Computed values

* Zr2TiSe6, sheet: GGA-PBE (remark: doubtful: the cell and its end members may not have kept one structure) energy of mixing from TiSe2 and ZrSe2 as such sheets 16.28 meV/atom
* ZrTiSe4, isolated sheet: MS2 (remark: doubtful: it includes the strain energy of another functional's geometry) energy of mixing from TiSe2 and ZrSe2 as such sheets 21.23 meV/atom